DFT results

Compound	Space group	Case	Functional	Result
[NbO2(OH)3]²⁻ anion in water	-	distorted trigonal bipyramidal, singlet	B3LYP-D4/C-PCM with no outer waters	O–H bond length for the most positively charged H 0.968 Å; ZPE 111.9 kJ mol⁻¹; niobium coordination number (CN) 5
cubic Ge	Fd-3m	under a constant hydrostatic pressure of 4 GPa, in shear on (111) along [11-2], other stresses relaxed, stress and strain counted from the hydrostatic state	r²SCAN	enthalpy of deformation (21% strain in shear) 109.3 meV atom⁻¹; enthalpy of deformation (24.5% strain in shear) 138.5 meV atom⁻¹; enthalpy of deformation (28% strain in shear) 168.0 meV atom⁻¹; enthalpy of deformation (31.5% strain in shear) 196.9 meV atom⁻¹; enthalpy of deformation (35% strain in shear) 225.6 meV atom⁻¹